First-principles data

## LiGdHfO4 [Pnma]
r2SCAN results
remark: the magnetic order is undecided
largest atomic moment: 6.86 μB
magnetisation: 0.00 T
lead of parallel spins over the best other order: -1 meV per magnetic atom

## FePd (iron palladium) [I41/amd]
r2SCAN results
largest atomic moment: 3.27 μB
magnetisation: 1.49 T
size of the spin polarisation at Fermi level: 75 %
lead of parallel spins over the best other order: 85 meV per magnetic atom
experimental value: FePd (CuAu type, P4/mmm): ordered moment = 2.9 μB (for Fe, ordered state); FePd (L1_0, P4/mmm): saturation magnetisation = 1.382 T (298 K)

## Mn3Ru4Ir9 [R-3m]
r2SCAN results
largest atomic moment: 3.59 μB
magnetisation: 0.00 T
size of the spin polarisation at Fermi level: 0.00 %
lead of parallel spins over the best other order: -174 meV per magnetic atom

## Ca3FeO4 [Pmmm]
r2SCAN results
largest atomic moment: 3.17 μB
magnetisation: 0.00 T
lead of parallel spins over the best other order: -142 meV per magnetic atom

## V3Te2Se [Cmcm]
r2SCAN+rVV10 results
largest atomic moment: 2.50 μB
lead of parallel spins over the best other order: -198 meV per magnetic atom

## ZrNbMn3Al [P-3m1]
r2SCAN results
largest atomic moment: 3.09 μB
magnetisation: 0.00 T
size of the spin polarisation at Fermi level: 0.00 %
lead of parallel spins over the best other order: -128 meV per magnetic atom

## HfTiSe3 [R3m]
r2SCAN+rVV10 results
remark: the magnetic order is undecided
largest atomic moment: 0.88 μB
magnetisation: 0.15 T
size of the spin polarisation at Fermi level: 57 %
lead of parallel spins over the best other order: 1 meV per magnetic atom

## K3BaNb2Mo2O12 [Fdd2]
r2SCAN results
largest atomic moment: 0.56 μB
magnetisation: 0.00 T
size of the spin polarisation at Fermi level: 0.00 %
lead of parallel spins over the best other order: -14 meV per magnetic atom

## HfFeGaH [P4/nmm]
PBEsol results
largest atomic moment: 2.00 μB
magnetisation: 0.50 T
size of the spin polarisation at Fermi level: 17 %
lead of parallel spins over the best other order: 8 meV per magnetic atom

## Cu2ZnMn(AsO4)2 [P-1]
r2SCAN+U results
largest atomic moment: 4.17 μB
magnetisation: 0.00 T
lead of parallel spins over the best other order: -2 meV per magnetic atom

## Ag2ZnRuO4 [C2/m]
r2SCAN results
largest atomic moment: 0.96 μB
magnetisation: 0.25 T
size of the spin polarisation at Fermi level: 100 %

## LaFe4Ga8 [I4/mmm]
r2SCAN results
largest atomic moment: 2.41 μB
magnetisation: 0.00 T
size of the spin polarisation at Fermi level: 0.00 %
lead of parallel spins over the best other order: -16 meV per magnetic atom